Q: What does r2SCAN+SOC give for CoFe6V (P4/mmm)?
A: The spin magnetisation is 1.86 T.

Task: estimate the r2SCAN result for Sn2Au5Sr (Immm).
Answer: colour CIELAB (L*) 84, colour CIELAB (a*) -3, colour CIELAB (b*) 7 and colour CIELAB (C*) 8

Task: estimate the r2SCAN result for Sc6Ag5In (Cmmm).
Answer: states at the Fermi level 0.66 per eV per atom

Q: What does r2SCAN give for Co12Mg2P7 (P-6)?
A: The plasma frequency is 1.49 eV, the rms Fermi velocity is 1.52 ×10⁵ m/s, the resistivity times mean free path is 36.8 ×10⁻¹⁶ Ω m², the lowest plasma frequency is 1.28 eV, the highest plasma frequency is 1.83 eV and the resistivity times mean free path along best axis is 22.5 ×10⁻¹⁶ Ω m².

Q: What does r2SCAN+U give for MoTa2Sr3O9 (P-3m1)?
A: The states at the Fermi level per eV per atom of its element (Sr 4d) is 0.036, the states at the Fermi level per eV per atom of its element (Ta 5d) is 0.61, the states at the Fermi level per eV per atom of its element (Mo 4d) is 0.24 and the states at the Fermi level per eV per atom of its element (O 2p) is 0.025.

Q: What does r2SCAN give for AuV2Ti (Ama2)?
A: The computed band gap with spin-orbit coupling is 0.00 eV.

Task: estimate the r2SCAN result for Rh2MgSr2 (P4/mbm).
Answer: mean Bader charge (Sr) 1.22 e, mean Bader charge (Mg) 1.16 e and mean Bader charge (Rh) -1.80 e

Task: estimate the r2SCAN+rVV10 result for YSmNBr3 (C2/m) (remark: 4f levels left out).
Answer: energy above hull 3 meV/atom and density 5.22 g/cm³

Q: What does HSE06 give for ThAu2Cs2Se4 (C2/m)?
A: The computed least direct gap is 1.57 eV, the computed band gap with spin-orbit coupling is 1.55 eV and the computed least direct gap with spin-orbit coupling is 1.55 eV.

Q: What does r2SCAN+rVV10 shifted to the HSE06 gap give for C16H18N2O3 (P21)?
A: The refractive index at long wavelengths is 1.76, the electronic permittivity is 3.09, the refractive index at 589 nm is 1.80, the birefringence at long wavelengths is 0.283, the birefringence at 589 nm is 0.322 and the Abbe number is 23.

Q: What does r2SCAN shifted to the HSE06 gap give for LiCuF5 (C2/c)?
A: The refractive index at long wavelengths is 2.25, the electronic permittivity is 5.08, the refractive index at 589 nm is 3.24, the birefringence at long wavelengths is 0.996, the birefringence at 589 nm is 2.804 and the onset of direct absorption at 1 per μm is 2.32 eV.

Task: estimate the r2SCAN+SOC result for K2SiN2 (Ibam).
Answer: valence spin splitting 0.00 meV, valence spin splitting coefficient α 0.00 eV Å, conduction spin splitting 0.00 meV and conduction spin splitting coefficient α 0.00 eV Å

Task: estimate the r2SCAN+rVV10 result for Ag2AsTeS4 (P1).
Answer: elastic constant (C24) 3.2 GPa, elastic constant (C25) 1.8 GPa, elastic constant (C26) 4.9 GPa, elastic constant (C34) 0.1 GPa, elastic constant (C35) 3.5 GPa and elastic constant (C36) 1.0 GPa

Task: estimate the r2SCAN+rVV10 result for C14H13AgN2O10 (P-1).
Answer: mean Bader basin volume (Ag) 22.1 Å³, mean Bader basin volume (C) 8.1 Å³, mean Bader basin volume (O) 17.0 Å³, mean Bader basin volume (N) 13.1 Å³ and mean Bader basin volume (H) 3.5 Å³

Task: estimate the r2SCAN result for SnTiZr (P4/nmm).
Answer: magnetisation 0.19 T and spin polarisation at Fermi level 0.0 %

Task: estimate the r2SCAN+U result for NiMnO(BO3) (Pc).
Answer: energy above hull 8 meV/atom and density 4.68 g/cm³

Q: What does r2SCAN+rVV10 shifted to the HSE06 gap give for PuBr3·6H2O (P2/c)?
A: The refractive index at 589 nm (at 22° from a) is 1.61, the refractive index at 589 nm (along b) is 1.62 and the refractive index at 589 nm (at 59° from c) is 1.63.

Task: estimate the r2SCAN result for Ba2DyNpO6 (C2/m).
Answer: distance to the next valence band of its spin 0.55 eV

Q: What does r2SCAN+rVV10 give for Bi2Te2S (R3m)?
A: The gap slope with pressure is -76.8 meV/GPa, the computed gap slope with log volume is 2.35 eV, the computed least direct gap slope with log volume is 4.11 eV and the hydrostatic bulk modulus is 30.6 GPa.

Task: estimate the r2SCAN result for Ag2CuLa3 (P4/mmm).
Answer: electrons per atom (filled shells, Ag 4d) 9.7 and band centre from the Fermi level (filled shells, Ag 4d) -5.07 eV

Q: What does r2SCAN give for Zn2AgCa5 (I4/mcm)?
A: The nearest neighbours (Zn–Zn) is 2.55 Å, the nearest neighbours (Ca–Zn) is 3.13 Å and the nearest neighbours (Ca–Ag) is 3.30 Å.

Task: estimate the r2SCAN result for PbRhCeH2 (P6_3/mmc).
Answer: magnetisation 0.17 T and spin polarisation at Fermi level -2 %

Task: estimate the r2SCAN result for Hg3NaK4F12 (Im-3m).
Answer: electrons per atom (filled shells, K 3p) 6.0, band centre from the Fermi level (filled shells, K 3p) -11.95 eV, electrons per atom (filled shells, Hg 5d) 9.8, band centre from the Fermi level (filled shells, Hg 5d) -4.67 eV, electrons per atom (filled shells, F 2p) 5.7 and band centre from the Fermi level (filled shells, F 2p) -2.79 eV

Task: estimate the r2SCAN result for Rh3MnSc2 (Cmmm).
Answer: elastic constant (C44) 71.9 GPa, elastic constant (C55) 73.0 GPa and elastic constant (C66) 72.5 GPa